Calculated properties

C at the Σ9 (114)[11̄0] symmetric tilt grain boundary in fcc Rh, solute coverage 0.82 atoms/nm² by RPBE (remark: the same calculation in r2SCAN missed its lab check) -> segregation energy at the most stable site, relative to the most stable site in bulk Rh (negative = bound) -0.45 eV